- ScMg3Ag2 (Pmc2_1): r²SCAN intensity reflection coefficient at 450 nm 65 %, intensity reflection coefficient at 550 nm 66 %, intensity reflection coefficient at 633 nm 69 %, intensity reflection coefficient at 650 nm 70 %
- ScFe6Sn6 (P6/mmm): r²SCAN intensity reflection coefficient at 450 nm 49 %, intensity reflection coefficient at 550 nm 52 %, intensity reflection coefficient at 633 nm 53 %, intensity reflection coefficient at 650 nm 53 %
- Sr2YPt4In3 (P-4m2): r²SCAN intensity reflection coefficient at 450 nm 43 %, intensity reflection coefficient at 550 nm 50 %, intensity reflection coefficient at 633 nm 60 %, intensity reflection coefficient at 650 nm 61 %
- HfTi2Ta (P4/mmm): r²SCAN intensity reflection coefficient at 450 nm 45 %, intensity reflection coefficient at 550 nm 40 %, intensity reflection coefficient at 633 nm 52 %, intensity reflection coefficient at 650 nm 55 %
- Rh4Zn2GaSn (P4/mmm): r²SCAN intensity reflection coefficient at 450 nm 47 %, intensity reflection coefficient at 550 nm 52 %, intensity reflection coefficient at 633 nm 50 %, intensity reflection coefficient at 650 nm 50 %
- Pt2ZnIn2 (Immm): r²SCAN intensity reflection coefficient at 450 nm 45 %, intensity reflection coefficient at 550 nm 54 %, intensity reflection coefficient at 633 nm 60 %, intensity reflection coefficient at 650 nm 61 %
- LaYAg (I4mm): r²SCAN intensity reflection coefficient at 450 nm 54 %, intensity reflection coefficient at 550 nm 58 %, intensity reflection coefficient at 633 nm 61 %, intensity reflection coefficient at 650 nm 61 %
- ordered RuI2.5Cl0.5 (Amm2): r2SCAN+rVV10 intensity reflection coefficient at 450 nm 28 %, intensity reflection coefficient at 550 nm 33 %, intensity reflection coefficient at 633 nm 30 %, intensity reflection coefficient at 650 nm 30 %
- Sr2PtZnN (P21/m): r²SCAN intensity reflection coefficient at 450 nm 35 %, intensity reflection coefficient at 550 nm 35 %, intensity reflection coefficient at 633 nm 35 %, intensity reflection coefficient at 650 nm 35 %
- Pd2CuAu3In3 (P-62m): r²SCAN intensity reflection coefficient at 450 nm 52 %, intensity reflection coefficient at 550 nm 61 %, intensity reflection coefficient at 633 nm 78 %, intensity reflection coefficient at 650 nm 79 %
- MnCoIrSn (F-43m): r²SCAN intensity reflection coefficient at 450 nm 49 %, intensity reflection coefficient at 550 nm 44 %, intensity reflection coefficient at 633 nm 40 %, intensity reflection coefficient at 650 nm 39 %
- BaPt2Cu (R-3m): r²SCAN intensity reflection coefficient at 450 nm 44 %, intensity reflection coefficient at 550 nm 42 %, intensity reflection coefficient at 633 nm 48 %, intensity reflection coefficient at 650 nm 49 %
- L12 ErAl3: r²SCAN intensity reflection coefficient at 450 nm 64 %, intensity reflection coefficient at 550 nm 62 %, intensity reflection coefficient at 633 nm 60 %, intensity reflection coefficient at 650 nm 60 %
- Ru2Rh (C2/m): r²SCAN intensity reflection coefficient at 450 nm 73 %, intensity reflection coefficient at 550 nm 73 %, intensity reflection coefficient at 633 nm 71 %, intensity reflection coefficient at 650 nm 71 %
- ZrTaGa (P4/nmm): r²SCAN intensity reflection coefficient at 450 nm 48 %, intensity reflection coefficient at 550 nm 47 %, intensity reflection coefficient at 633 nm 52 %, intensity reflection coefficient at 650 nm 53 %
- Na3Tl2NbSe6 (C2/m): r2SCAN+rVV10 intensity reflection coefficient at 450 nm 22 %, intensity reflection coefficient at 550 nm 28 %, intensity reflection coefficient at 633 nm 31 %, intensity reflection coefficient at 650 nm 31 %
- Sr3Au2 (P4/mbm): r²SCAN intensity reflection coefficient at 450 nm 58 %, intensity reflection coefficient at 550 nm 63 %, intensity reflection coefficient at 633 nm 70 %, intensity reflection coefficient at 650 nm 70 %
- NbWIr6 (P4/mmm): r²SCAN intensity reflection coefficient at 450 nm 65 %, intensity reflection coefficient at 550 nm 64 %, intensity reflection coefficient at 633 nm 62 %, intensity reflection coefficient at 650 nm 61 %
- CuAg2ZnGa (Imm2): r²SCAN intensity reflection coefficient at 450 nm 64 %, intensity reflection coefficient at 550 nm 64 %, intensity reflection coefficient at 633 nm 72 %, intensity reflection coefficient at 650 nm 73 %
- Ti2Pd3Pt (Cmmm): r²SCAN intensity reflection coefficient at 450 nm 56 %, intensity reflection coefficient at 550 nm 56 %, intensity reflection coefficient at 633 nm 55 %, intensity reflection coefficient at 650 nm 55 %
- HfRhCu2 (I4/mmm): r²SCAN intensity reflection coefficient at 450 nm 54 %, intensity reflection coefficient at 550 nm 50 %, intensity reflection coefficient at 633 nm 49 %, intensity reflection coefficient at 650 nm 48 %
- MoNi2Pd (Pmmm): r²SCAN intensity reflection coefficient at 450 nm 68 %, intensity reflection coefficient at 550 nm 66 %, intensity reflection coefficient at 633 nm 63 %, intensity reflection coefficient at 650 nm 63 %
- Pd3PtBi4 (Cm): r²SCAN intensity reflection coefficient at 450 nm 61 %, intensity reflection coefficient at 550 nm 64 %, intensity reflection coefficient at 633 nm 65 %, intensity reflection coefficient at 650 nm 64 %
- Ni3Pt2Al4 (C2/m): r²SCAN intensity reflection coefficient at 450 nm 43 %, intensity reflection coefficient at 550 nm 49 %, intensity reflection coefficient at 633 nm 55 %, intensity reflection coefficient at 650 nm 56 %